Simulation summary

Crystal	Space group	Case	Functional	Remark	Result
InGa7P5As3	Cm, No. 8	-	MACE-MPA-0 (machine-learned potential)	-	V/N 23 Å3/atom
ZrSi3O8	C2, No. 5	-	optB88-vdW	-	formation energy per atom -3.1 eV/atom
Ga3AlN2As2	Cmm2, No. 35	-	PBEsol	-	electronic density of states near the Fermi level (within about 0.2 eV) 0.135 states/eV per atom
TaReS2Se2	P3m1, No. 156	-	r2SCAN	doubtful: it includes the strain energy of another functional's geometry	formation energy per atom -0.7 eV/atom
InAlN2	P3m1, No. 156	-	PET-MAD-S 1.6 (machine-learned potential)	-	formation energy per atom -0.8 eV/atom
TiWRu2	P4/mmm, No. 123	-	MS2	-	V/N 14 Å3/atom
HfSiC2	P6_3mc, No. 186	ε_biax = -1.5% in the (0001) plane	HSE06@PBE	-	theoretical Eg 1.5 eV
SiFe2Al	Fm-3m, No. 225	-	PET-OMat-S (machine-learned potential)	-	bulk modulus B 206 GPa